Computed values

The band of the bend of SiH bonded to two Cl and O (mixed with the skeletal bend at SiH bonded to two Cl and O; the higher in wavenumber of 2 such; one mode per cell) at the reacting site before the step O-SiHCl2* + H2O → O-SiHCl(OH)* + HCl (earlier: SiHCl3 binds at O-H and loses Cl as HCl) on SiO2 (amorphous, surface OH: 4.1 nm⁻²) (1.5 nm² surface cell) was studied in r²SCAN+rVV10 (remark: such values missed their lab check in r2SCAN+rVV10; one small patch, and a learned potential made the glass), where its harmonic wavenumber equals 850 cm⁻¹.

Within r²SCAN+rVV10, the band of the skeletal bend at N bonded to two C and Hf (mixed with the skeletal bend at Hf bonded to three N and Si; Hf-N stretch of N bonded to two C and Hf; the lower in wavenumber of 2 such; one mode per cell) at the reacting site after the step Si-H* + Hf(NEtMe)4 → Si-Hf(NEtMe)3* + HNEtMe on Si(100)-(2×1), with one H on each dimer atom (1.2 nm² cell) (remark: the product may have lower forms) is found to have a harmonic wavenumber of 387 cm⁻¹ and a harmonic wavenumber ν̃ of the deuterated analogue (D instead of H) of 345 cm⁻¹.

An In–N defect pair (In_Hf–N_O) in m-HfO2 (charge +3, at a 3-fold site of O, C1 symmetry, local vibrational mode: the 2nd highest of 2, an asymmetric O-N-O stretch) was studied in r²SCAN (remark: its lab check passed, but had no case like this), where its harmonic wavenumber equals 912 cm⁻¹ and its harmonic LVM frequency (defect nitrogen as ¹⁵N instead of ¹⁴N) equals 893 cm⁻¹.